| Formula | Symmetry | Method | Remark | Heat of formation [eV/atom] |
|---|---|---|---|---|
| Hg₂Ba₂AsSbF₂ | P4mm | PBEsol+D3(BJ) | doubtful: it includes the strain energy of another functional's geometry | -1.8 |
| Fe3PtNi2 | Cmmm | SevenNet-0 (machine-learned potential) | - | -0.1 |
| LaAu2Li2 | I4/mmm | AM05 | - | -0.5 |
| Pt₃CrY₂Si₄ | P4̄m2 | r²SCAN | - | -1.1 |
| PbBa₂Te₃ | P3̄m1 | PBEsol | - | -1.3 |
| Sc₃S₄ | Cmmm | SCAN | doubtful: it includes the strain energy of another functional's geometry | -2.3 |
| Ga₃W₂Ti | Cmmm | MACE-MPA-0 (machine-learned potential) | - | 0.0 |
| CaS₂ | C2/c | TM | doubtful: it includes the strain energy of another functional's geometry | -1.5 |